Calculated properties

## InHg$_{8}$ [C2/m, No. 12], (11$\bar{3}$) slab
r²SCAN+rVV10 results
work function: 4.37 eV